DFT results

1. N diffusion along the Σ7 (321)[-111] symmetric tilt grain boundary in bcc Mo: DFT-r2SCAN (remark: this method missed its lab check) N_i migration barrier, [-111] direction 0.44 eV, N_i migration barrier, [1-45] direction 2.16 eV